First-principles data

crystal; symmetry; case; method; result
lithium disilicate; Imm2, no. 44; temperature: 300; Boltzmann equation in r²SCAN; "orientation-averaged phonon thermal conductivity at room temperature from r²SCAN Boltzmann transport calculations 34.86 W/m·K; lattice thermal conductivity along the least conductive direction at room temperature (r2SCAN) 10.29 W/m·K; κL,max/κL,min (r2SCAN, 300 K) 7.8; average frequency-normalised phonon broadening at room temperature at the r2SCAN level 0.9 %; coherence fraction κC/(κP + κC) at room temperature from r2SCAN BTE calculations 0.84 %"
gallium phosphide; P63mc, no. 186; -; DFT (r2SCAN); magnetic moment per atom 0.00 Bohr magnetons per atom
Mn2Co4AlSi; R-3m, no. 166; double counting: fixed, bands: r2scan, kelvin: 600; r²SCAN+DMFT at 600 K with a fixed double counting, paramagnetic, with an assumed rate for phonons; "electrical resistivity at 600 K from dynamical mean-field theory 195 μΩ-cm; thermopower S (DMFT, PM phase, 600 K) -4 uV/K"
Co2NiPt; P42/mmc; -; DFT (r2SCAN); theoretical band-gap energy 0.00 eV
Cu2MgCr4S8; R-3m; -; DFT (r2SCAN); ΔHf -0.99 eV atom⁻¹
YbB; Cmcm, no. 63; -; r²SCAN+D4; mean atomic volume 17.7 Å^3/atom
ruthenium ditelluride; Pa-3, no. 205; temperature: 600, doping: 21; scattering in proportion to the density of states in r²SCAN with spin-orbit coupling; Seebeck coefficient at 600 K and a hole concentration of 10²¹ cm⁻³ with a scattering rate proportional to the density of states 74 uV/K
Ta3Nb3Sn2; Amm2; -; DFT (r2SCAN); "density ρ 11.78 g/cm³; energy relative to competing phases 39 meV per atom; cohesive energy (E_coh) 6.33 eV atom⁻¹; total DOS at the Fermi energy 0.60 per eV per atom"
AgNiCoO4; Pnma, no. 62; -; Boltzmann equation in the hybrid HSE06; "wave-like tunneling fraction of κL at room temperature from the Boltzmann transport equation with HSE06 4.00 %; mean fractional phonon linewidth ⟨Γ/ω⟩ at room temperature from HSE06 2.0 %"
OsPS; P21/c, no. 14; -; r²SCAN+rVV10; magnetic moment per atom 0.00 Bohr magnetons per atom
RuW2Te4; P-1, no. 2; -; hybrid DFT (HSE06); theoretical band-gap energy 0.41 eV
Re2IrGaGe4; P-4n2, no. 118; -; DFT (r2SCAN); bulk modulus 194 GPa
TiMoRe2; R3m; -; DFT (r2SCAN); ΔHf -0.31 eV atom⁻¹
PbBi2S4; R-3m, no. 166; wavelength: 800, thickness: 800, diameter: 10, bias: 2.8, gap: HSE06, bands: hse06; AMSET (on HSE06's bands); "electron mobility in the photodiode 130.5 cm²/(V s); hole mobility in the photodiode 39.2 cm²/(V s)"
K2YScO4; R-3m; -; an optimally tuned hybrid (PBE-based, with a spin-orbit correction); min. direct gap minus Eg (optimally tuned hybrid DFT) 0.38 eV
Ag3Au2Sb; P-62m, no. 189; -; r²SCAN+rVV10; mean atomic volume 18.3 Å^3/atom